The band of the Si-C stretch of CH3 bonded to Si (mixed with the wag of SiH2 bonded to C and Si; one mode per cell) at the reacting site after the step SiH3CH3(g) → SiH2CH3* + H* (at the two atoms of one dimer (bare Si and bare Si)) on bare silicon (001) surface with a 2×1 reconstruction (computational cell 2.4 nm² in area) was studied in r²SCAN+rVV10 (remark: not checked against measurements; this method's intensities are noisy on Si and Ge, and weak ones by twofold or more; the product may have lower forms), where its I$_{IR}$ per cell (E ⊥ surface) equals 19 km/mol. The band of the O-H stretch of OH bonded to Hf (the higher in wavenumber of 2 such; one mode per cell) at the reacting site after the step Hf-O-H* + SiH3(NiPr2) → Hf-O-SiH3* + HNiPr2 (earlier: HfCl4 binds at O-H and loses Cl as HCl, then H2O replaces the grafted group's Cl with OH, releasing HCl (three times)) on α-cristobalite SiO$_{2}$(101) slab bearing 4.9 single silanols (≡Si-OH) per square nanometer of surface (computational cell 1.6 nm² in area) was studied in r²SCAN+rVV10 (remark: not checked against measurements; the product may have lower forms), where its I$_{IR}$ per cell (E ⊥ surface) equals 0.7 km/mol.